Computed values

rev-vdW-DF2//r2SCAN+rVV10 gives the reaction In(OCH3)3* → In vacancy + In(OCH3)3(g) at a top In atom (originally bonded to 6 F) on (01-12) InF$_{3}$ (1.17 nm² slab cell) (remark: not checked against measurements) an energy required for desorption of the etch product of 4.70 eV. rev-vdW-DF2//r2SCAN+rVV10 gives the reaction H2(g) + Cl* → H* + HCl(g) (exchange with a surface group; the two bonds swap partners) at a surface Si atom on chlorine-terminated Si(001)-2×1 surface with one germanium atom just beneath the reaction site (in-plane supercell area 2.36 nm²) (remark: not checked against measurements) an adsorption energy before reaction (negative if bound) of -0.04 eV, a ΔE$_{rxn}$ from the separated reactants to the separated products of 0.78 eV, an energy of the adsorbed products relative to the separated reactants, before desorption of 0.63 eV and an E$_{des}$ of the gaseous product of 0.15 eV. r2SCAN on PBEsol geometries predicts that Ga on Rh's site at the 1/2⟨110⟩ edge dislocation in Rh (space group Fm-3m) (Burgers vector 1/2⟨110⟩, line along ⟨112⟩, glide plane (111), one defect per 9.3 Å of line) (remark: this method missed its lab check in other metals) has a defect–dislocation binding energy, positive for attraction of 0.32 eV. r2SCAN+rVV10 predicts that h-BN-like Al$_{0.75}$Sc$_{0.25}$N with 4.17% Y substitution on the cation sublattice, layers constrained to be planar (no applied stress, one SQS realization with cell contents Al$_{34}$Sc$_{12}$Y$_{2}$N$_{48}$) has a volume per cation site of 21.83 Å3 and a c-to-a ratio of 1.259. HSE06 on r2SCAN geometries predicts that an O atom (bonded to 2 Ga and 1 Zn at 1.83 to 2.03 Å) in amorphous InGaZnO4 of low density (5.24 g/cm³) (defect-free, quenched sample 4) (remark: such values missed their lab check; a learned potential made the glass; the sign means little, as η is near 1) has a C_Q(¹⁷O) of -4.26 MHz. r²SCAN gives Na on Si's site in 3C-SiC (space group F-43m) (neutral, 3 unpaired electrons) a minimum principal value of the onsite force-constant tensor Φ$_{ii}$ of the sodium atom of 8.0 eV/Å², an intermediate principal value of the onsite force-constant tensor Φ$_{ii}$ of the sodium atom of 8.0 eV/Å² and an on-site force constant of Na along the stiffest direction of 8.1 eV/Å². ωB97M-V//ωB97X-D3(BJ) gives the separation of Sn(OAc)⁺ into Sn⁺ and OAc fragments in vacuum (remark: not checked against measurements) an energy of dissociation at 0 K of 4.59 eV. optB88-vdW//rev-vdW-DF2 predicts that the reaction HiPr-amd* → iPr-amd* + H* on Al/Ni-terminated NiAl(110) (HiPr-amd: N,N'-diisopropylacetamidine, iPr-amd: N,N'-diisopropylacetamidinate) (remark: the same calculation in rev-vdW-DF2 missed its lab check) has an activation energy (E$_{a}$) relative to the adsorbed reactant state of 0.67 eV and an energy of the activated complex relative to the reactant in the gas phase of -0.89 eV. rev-vdW-DF2 predicts that SiCH₂CHCH₂ on the Si-terminated (111) surface of NiSi₂ (remark: this method missed its lab check) has a reaction energy to form it from the gases CH$_{4}$, SiH$_{4}$ and H$_{2}$ of 2.12 eV. r2SCAN+rVV10 gives the band of the wag of NH2 bonded to Si (mixed with the Si-N stretch of NH2 bonded to Si; 4 modes per cell) at the reacting site before the step N-H* + MoO2Cl2 → N-MoO2Cl* + HCl on (2×1)-reconstructed Si(100) surface with each dimer capped by one NH$_{2}$ and one H and all NH$_{2}$ on the same side of the row (1.2 nm² per periodic cell) a min. harmonic freq. in the band of 527 cm⁻¹ and a highest harmonic frequency in the band of 547 cm⁻¹. PBE0-D3(BJ)/SMD//B3LYP-D4 gives the formation of H$_{2}$O and GeH(GeH$_{3}$)(SiH$_{3}$)(OGeH$_{3}$) from H$_{2}$O$_{2}$ and GeH(GeH$_{3}$)$_{2}$(SiH$_{3}$) in aqueous solution (1 M undissociated species in pure water, implicit solvent only) (remark: checked against only a few measurements) a reaction Gibbs energy Δ$_{r}$G at 25 °C of -316.5 kJ/mol. PBE0-D3(BJ)/SMD//B3LYP-D4 with no outer waters gives the aqueous conversion of [Cu(CH3S)(H2O)4]⁺ (square pyramidal, doublet, ligand bound by 1 thiol S) to [Cu(CH3S)(H2O)5]⁺ (octahedral, doublet, ligand bound by 1 thiol S) (balanced by liquid water; ligand, in any protonation state: methanethiolate) (remark: not checked against measurements) a standard ΔG at 25 °C of 7.7 kJ/mol. r²SCAN gives NbPt$_{3}$ (space group P2$_{1}$/m, monoclinic) (r2SCAN-optimized geometry with lattice parameters a < b < c) a Fermi velocity averaged over the Fermi surface of 3.79 ×10⁵ m/s. RPBE ΔSCF on r2SCAN+rVV10 geometries predicts that a Mo atom (in C4MoO4; bonded to 4 C, and to 3 Ir of the surface) of reacted Mo(CO)6 (split into C4MoO4 (on Ir) and 2 × CO (on Ir)) on Ir(111) (clean surface) (areal coverage of 0.98 per square nanometer) (remark: its lab check passed, but had no case like this; its calibration, in a metal, may not carry over; other products may be lower; less sure for a transition metal in a compound) has a Mo 3d5/2 core-level binding energy relative to E$_{F}$ (calibrated against one experimental peak) of 227.53 eV. PBEsol on r2SCAN geometries predicts that Ru-site Zr in amorphous Ru$_{50}$Ta$_{50}$ (site-averaged) (remark: not checked against measurements; a learned potential made the glass; only 2 sites gave a value; sites were chosen for an easy hop of the host's atom) has an activation barrier for a jump into an adjacent vacant Ru site of 0.12 eV. a mean-field microkinetic model on rev-vdW-DF2 (worse than guessing on published processes) gives thermal ALD of Ni2Si on Ni-terminated δ-Ni2Si(100) (axes b < a < c) from Ni(iPr-dad)2, then SiCl4, then H2 (doses: 10 Pa for 2 s then 100 Pa for 10 s then 100 Pa for 10 s, with 5 s purges, iPr-dad: 1,4-diisopropyl-1,4-diazabutadiene) (remark: this model missed its lab check; growth from the precursor alone may be false; the model has no sink for the precursor's carbon, so any that stays limits growth; self-limited growth; the amount may depend on the film's assumed reach) a net number of Ni atoms deposited per unit area per cycle at 400 °C of 1.7 atoms/nm² and a net number of Si atoms deposited per unit area per cycle at 400 °C of 0.76 atoms/nm².